CH₃C(CH₂)(CH₃)N* dissociation into CH₃C(CH₃)N* and CH₂* on Mo(110) / harmonic transition-state theory on RPBE//rev-vdW-DF2 / log10 of the forward rate constant in s⁻¹ (200 °C) 7.7 / log10 of the forward rate constant in s⁻¹ (300 °C) 8.7 / log10 of the forward rate constant in s⁻¹ (400 °C) 9.5 / log10 of the backward rate constant in s⁻¹ (300 °C, per site at unit coverages) 4.1
RuCl₂(CO)* dissociation into RuCl₂* and CO* on Ru(0001) / harmonic transition-state theory on RPBE//rev-vdW-DF2 / log10 of the forward rate constant in s⁻¹ (200 °C) 12.7 / log10 of the forward rate constant in s⁻¹ (300 °C) 12.7 / log10 of the forward rate constant in s⁻¹ (400 °C) 12.8 / log10 of the backward rate constant in s⁻¹ (300 °C, per site at unit coverages) 6.7
reaction cod* → cyclo[CH2CH2CHCHCH2CHCHCH]* + H* on Rh(211), cod: 1,5-cyclooctadiene / harmonic transition-state theory on rev-vdW-DF2 (remark: this method missed its lab check on barriers) / log10 of the forward rate constant in s⁻¹ (200 °C) 10.2 / log10 of the forward rate constant in s⁻¹ (300 °C) 10.6 / log10 of the forward rate constant in s⁻¹ (400 °C) 10.9 / log10 of the backward rate constant in s⁻¹ (300 °C, per site at unit coverages) 6.1 / log10 of the reaction probability per collision from the gas (300 °C) 0.0